Computed values

vulcanite copper monotelluride [Pmmn], r2SCAN-relaxed structure, a < b < c by DFT-r2SCAN (remark: without dispersion, so weakly bound layers or chains may lie too far apart; the lattice has imaginary phonons at 295 K in one or more functionals) → mean Fermi velocity v$_F$ 9.03 ×10⁵ m/s
polar Pca2₁ ZrO$_2$ containing Lu on 6.25% of cation sites together with compensating O-site vacancies on 1.56% of O sites, (001) layer biaxially strained by -2%, one Zr$_{30}$Lu$_2$O$_{63}$ quasirandom cell, no configurational averaging by DFT-PBEsol (remark: not checked against measurements) → mean static k value at fixed strain 24.7, static dielectric constant normal to the film at fixed strain 27.8, direction-averaged optical permittivity 5.44, ε$_{11}$^S (static, a = long axis) 20.8, static relative permittivity ε$_r$ along the b axis at constant strain 25.4, κ along the polar axis c (static, fixed strain) 27.8
surface reaction CH$_3$N(CH)CH$_2$CH$_2$N(CH$_2$)CH$_3$_ads → CH$_3$N(C)CH$_2$CH$_2$N(CH$_2$)CH$_3$_ads + H_ads on CoAl(110), Al/Co termination by r²SCAN+rVV10//rev-vdW-DF2 (remark: the same calculation in rev-vdW-DF2 missed its lab check; the slab's lower magnetic state isn't used) → intrinsic activation energy of the surface step, from the adsorbed reactant 0.29 eV
quartz (silica) [P3$_2$21], F–vacancy defect pair (F$_{O}$–V$_{O}$), charge 0, spin 1/2, about C1 symmetry, nucleus: O with 2 Si at 1.61 to 1.62 Å, 3.41 Å from the atom with the most spin by PBEsol on HSE06 geometries → isotropic ¹⁷O hyperfine constant A$_{iso}$ -35.4 MHz, oxygen-17 anisotropic hyperfine constant b, defined by A∥ = a + 2b -2.48 MHz, e²qQ/h for ¹⁷O -5.10 MHz, Voronoi spin population of the atom 0.021 electrons
polar Pca2₁ ZrO$_2$ containing Ga on 6.25% of cation sites together with compensating O-site vacancies on 1.56% of O sites, film orientation (001), biaxial strain +1%, alloy model: one Zr$_{30}$Ga$_2$O$_{63}$ SQS, domain state: single, tensor axes: 1 = long axis, 3 = P direction from the fluorite reference by r²SCAN+rVV10 → clamped-ion contribution to the piezoelectric constant e33 0.56 C m⁻², e33, ionic part -2.12 C m⁻², clamped-ion elastic stiffness C33 420 GPa
gas-phase reaction CH3C(O)OH + cyclo[CH2SiH2CH2SiH2] → CH3SiH2CH2SiH2OC(CH3)O, second reactant: a molecular model of a carbosilane ring of two Si; surface modeled: a low-k organosilicate by transition-state theory with Eckart tunneling on CCSD(T)//ωB97X-D3(BJ) (remark: not checked against measurements) → log10 k at 100 °C (high-pressure limit, k in cm³ molecule⁻¹ s⁻¹) -29.9, log10 k at 200 °C (high-pressure limit, k in cm³ molecule⁻¹ s⁻¹) -26.9, log10 k at 300 °C (high-pressure limit, k in cm³ molecule⁻¹ s⁻¹) -24.9, log10 k at 400 °C (high-pressure limit, k in cm³ molecule⁻¹ s⁻¹) -23.4
polar Pca2₁ HfO$_2$ containing Ca on 3.12% of cation sites together with compensating O-site vacancies on 1.56% of O sites, film orientation (001), biaxial strain +2%, alloy model: one Hf$_{31}$CaO$_{63}$ SQS, domain state: single, tensor axes: 1 = long axis, 3 = P direction from the fluorite reference by DFT-PBEsol (remark: not checked against measurements) → elastic modulus C44 81 GPa, elastic modulus C55 65 GPa, elastic modulus C66 100 GPa
reaction RuCp2* → Ru(Cp)* + (Cp)* on Ru(10-15) by harmonic transition-state theory on optB88-vdW//rev-vdW-DF2 (remark: the same calculation in rev-vdW-DF2 missed its lab check on barriers; DFT didn't follow the whole path) → 200 °C forward rate constant, log10(k/s⁻¹) 10.1, 300 °C forward rate constant, log10(k/s⁻¹) 10.4, 400 °C forward rate constant, log10(k/s⁻¹) 10.7, log10 of the reverse reaction rate per site in s⁻¹ at unit coverages and 300 °C -3.8, log10 of the reaction probability per gas-surface collision at 300 °C 0.0
a-Al$_2$O$_3$ (7.2 OH/nm²), reaction [C2H5S2]* + MoO2Cl2 → Cl* + [C2H5S2]MoO2Cl at a full inhibitor layer of 1,2-ethanedithiol (bound by ethanedithiol + OH* → C2H5S2* + H2O; 2.7 per nm²), A = 1.11 nm² per cell by HSE06-D3(BJ)//r²SCAN+rVV10 (remark: not checked against measurements; an unconfirmed saddle; one patch of a glass that a learned potential made; the slab has a lower form) → E$_{TS}$ relative to the separated reactants -0.80 eV, activation barrier from the adsorbed state 0.52 eV
XeF$_2$ over fluorinated m-HfO$_2$(001) (7.6 F_br per nm²), coverage 0.95 per nm², reacted: split into Xe (unbound) and 2 × F (on Hf), 2 Xe-F bonds opened by HSE06-D3//r²SCAN+rVV10 (remark: not checked against measurements; one of several forms of this termination; the surface is metastable, as it has a lower form; other products may be lower) → reactive adsorption energy from the gas (negative if exothermic) -1.37 eV
clean (110) face of AlAs, reaction P (adatom) + As (top layer) → P (top layer) + As (adatom) (an adatom's exchange into the top layer), A = 1.36 nm² per surface cell by transition-state theory on RPBE//r²SCAN+rVV10 (remark: not checked against measurements; a lower path may exist) → log10 of k in 1/s for the activated step at a temperature of 400 °C 6.6, log10 of k in 1/s for the activated step at a temperature of 550 °C 7.8, log10 of k in 1/s for the activated step at a temperature of 700 °C 8.5
polar Pca2₁ ZrO$_2$ containing Sr on 3.12% of cation sites together with compensating O-site vacancies on 1.56% of O sites, film orientation (111), biaxial strain +1%, alloy model: one Zr$_{31}$SrO$_{63}$ SQS, domain state: single, tensor axes: 1 = long axis, 3 = P direction from the fluorite reference by DFT (LDA) (remark: not checked against measurements) → clamped-film piezoelectric coefficient d$_{33}$,f along the film normal -1.38 pm/V
Langmuir–Hinshelwood step Ti(C2H5)I3* + H* → TiI3* + C2H6* on the Al-terminated (110) face of γ-TiAl by rev-vdW-DF2 (remark: this method puts whole depositions too far uphill) → reaction energy relative to isolated adsorbed species, without coadsorbate interactions -0.03 eV
zinc-blende GaP [F-43m], vacancy of Ga next to a vacancy of P, charge -1, spin 1/2, about Cs symmetry, nucleus: Ga with 3 P at 2.33 to 2.34 Å, with the most spin, mean of 2 alike by PBEsol on HSE06 geometries (remark: this charge is never the stable one; the isotropic part lacks core polarization) → gallium-69 contact hyperfine constant 202 MHz, dipolar hyperfine coupling T(⁶⁹Ga) (A∥ = A$_{iso}$ + 2T) 41.4 MHz
the gas-phase dissociative ionization e⁻ + CoCp(CO)2 → CoCp(CO) + CO⁺ + 2 e⁻ by CCSD(T)//ωB97X-D3(BJ) (remark: not checked against measurements; some of this molecule's thresholds have a large triples correction) → thermodynamic threshold energy at 0 K 15.91 eV
bare α-MoO3(010), recoil ejection of O from the surface, topmost O, bonded to 1 surface Mo atom, initial velocity along the outward normal, 1.29 nm² supercell, T = 0 K by DFT-r2SCAN (remark: not checked against measurements; may be a few % off, from the pseudopotentials) → energy to remove a neutral O atom to infinity without relaxation 6.81 eV
the gas-phase ion-pair formation e⁻ + Sn(nBu)Cl3 → Sn(nBu)Cl2⁺ + Cl⁻ + e⁻ by ωB97M-V//ωB97X-D3(BJ) (remark: not checked against measurements) → thermodynamic threshold energy at 0 K 7.48 eV
polar Pca2₁ ZrO$_2$ containing Ba on 3.12% of cation sites together with compensating O-site vacancies on 1.56% of O sites, film orientation (111), biaxial strain -3%, one Zr$_{31}$BaO$_{63}$ SQS, switching path: uniform, via Pbcm, oxygen through the cation planes by HSE06 on r²SCAN+rVV10 geometries (remark: not checked against measurements) → transition-state energy for polarization switching, relative to the initial polar state 122.9 meV per formula unit
interstitial F in non-crystalline Ga-Zn oxide of metal ratio Ga:Zn = 2:1, fluoride bridging three Zn atoms when the charge is -1, Zn–F bonds 1.97 Å, 2.03 Å and 2.48 Å long, E$_F$ at the conduction band bottom, F chemical potential taken from ½F$_2$ by DD-PBE0 (remark: a learned potential made the glass; not checked against measurements; one site in one model) → ΔE$_f$ (charge -1) -4.28 eV
the reaction CH3CH2CH2CH* → CH3CH2CH2C* + H* on Co/Si-terminated CoSi(100) by optB88-vdW//rev-vdW-DF2 (remark: the same calculation in rev-vdW-DF2 missed its lab check) → intrinsic activation energy of the surface step, from the adsorbed reactant 0.69 eV
dissociative ionization of gaseous NiH by electron impact to form Ni⁺ + H + 2 e⁻ by CCSD(T)//ωB97X-D3(BJ) (remark: not checked against measurements) → thermodynamic threshold energy at 0 K 10.47 eV
the reaction Al(CH3O)I* → AlI* + CH3O* on Al-terminated Al3Ta(110) by r²SCAN+rVV10//rev-vdW-DF2 (remark: this method puts whole depositions too far uphill; the surface itself rearranges) → reaction energy relative to isolated adsorbed species, without coadsorbate interactions 0.80 eV
amorphous In-Ga-Zn-O (In:Ga:Zn = 1:3:6), O atom (neighbours Ga at 1.88 Å (which has 4 O), Zn at 1.93 Å (4 O), Zn at 1.95 Å (4 O), In at 2.63 Å (4 O); 3.05 Å from the defect) at an O vacancy (charge +1; the missing O was bonded to 1 In and 2 Zn; nearest metals In at 2.0 Å, Zn at 2.5 Å, Zn at 2.9 Å, Zn at 2.9 Å and Zn at 3.0 Å) by LAK on r²SCAN geometries (remark: a learned potential made the glass; it may ionize in a larger cell; this form is never the stable one in HSE06) → l = 0 component of the spin population in the atom's PAW augmentation sphere 0.008 electrons, p-electron spin moment of the atom within its PAW sphere 0.041 electrons
aluminum antimonide [F$\bar{4}$3m], substitutional H on the Sb site (H$_{Sb}$) by r²SCAN+rVV10 with HSE06 band edges (remark: spin-orbit coupling matters here, and is left out) → transition level (2+/0) above E$_v$ 0.46 eV, transition level (2+/0) below E$_c$ 1.30 eV
OH⁻-mediated Si–N bond scission in the SiCN model cluster Si(CH$_3$)(NH$_2$)$_2$-NHSiH$_3$ in water, 1 M etchant, 3 more waters treated explicitly, associative channel by LC-ωPBE-D3(BJ)/SMD//B3LYP-D4 (remark: this method missed its lab check) → relative Gibbs energy of the pre-reactive complex (25 °C, separated reactants as zero) 30.8 kJ mol⁻¹, ΔG of TS1 for Si-O bond formation at 25 °C with respect to the separate reactants 70.1 kJ mol⁻¹, Gibbs free energy of the intermediate (adduct) relative to the separated reactants at 25 °C 61.4 kJ mol⁻¹, Gibbs free energy of TS2 (Si–N bond cleavage with H transfer) relative to the separated reactants at 25 °C 75.1 kJ mol⁻¹, Gibbs energy ΔG of the post-reactive complex relative to the reactants at infinite separation (25 °C) -16.0 kJ mol⁻¹
gas-phase dissociation InCl2(NEtMe)⁺ → InCl(NEtMe)⁺ (rearranged) + Cl by ωB97M-V//ωB97X-D3(BJ) (remark: not checked against measurements; the ion is at best metastable) → dissociation energy (T = 0 K) 2.82 eV
N$_2$ adsorbate on a fluorinated wurtzite-type ZnO(10$\bar{1}$0) slab, 11.9 F atoms/nm², non-dissociative adsorption, θ = 0.75 nm⁻² by r²SCAN+rVV10 (remark: the surface is metastable, as it has a lower form) → smallest interatomic distance between non-bonded adsorbate N and surface Zn atoms 2.84 Å, largest change in N-N bond length on adsorption 0.000 Å
bixbyite In2O3 [Ia-3], Fe on In's site, S6-symmetric In site, charge +2, 3 unpaired electrons, no free-carrier scattering, 1e20 defects/cm³ by HSE06 (partly with r²SCAN force constants) + T-matrix and Boltzmann transport (remark: the same calculation in r2SCAN missed its lab check on dopants that give free carriers; the defect's scattering is probably a little low; leaves out scattering by the defect's spin or reorientation; the change in the bonds probably reaches beyond the atoms calculated) → κ$_L$ (300 K, defect IFC perturbation only) 11.6 W m-1 K-1
freestanding (111)-oriented ZrO$_2$ thin film 5 cation layers thick, cut from the ferroelectric orthorhombic Pca2_1 phase, c as the polar axis, biaxial strain of -3%, OH⁻/H⁺ adsorbed on the positive/negative polar surfaces, 1 each per 43 Å² by LDA on r²SCAN+rVV10 geometries (remark: not checked against measurements) → E$_{surf}$ (mean of both faces, relative to the equally strained crystal and free H2O at 0 K) 0.92 J/m^2, energy relative to the bulk monoclinic (P21/c) phase without strain and free H2O at 0 K 315.0 meV per cation, parent-crystal energy at the film's strain, referenced to the bulk monoclinic P21/c phase at zero strain 67.5 meV per cation
bare copper(100), inhibitor layer of (dimethylamino)trimethylsilane (bound by SiMe3(NMe2) → SiC5H14N* + ½ H2), A = 1.01 nm² per cell by optB88-vdW//r²SCAN+rVV10 (remark: r2SCAN+rVV10 missed its lab check on layers' densities and losses; the full layer is unfavourable at 200 °C and 100 Pa) → reaction energy per additional molecule on increasing the coverage from 1 to 2 nm⁻² -0.17 eV
delta-titanium nitride, F at an interstitial site (F$_{i}$), lowest-energy state along the hop path by DFT-r2SCAN (remark: not checked against measurements) → defect relaxation volume 12.5 Å3
single hydrogen atom at an oxygen vacancy site in amorphous In-Ga-Zn oxide, cation ratio In:Ga:Zn = 1:1:4, mean over 3 sites in a 1 In + 3 Zn environment by DFT-HSE06 (remark: a learned potential made the glass; not checked against measurements; leaves out levels buried in the valence band; some of its traps are shallow in r2SCAN, and may ionise in a larger cell) → E$_d$ − E$_C$ (filled KS defect level), q = -1 -0.92 eV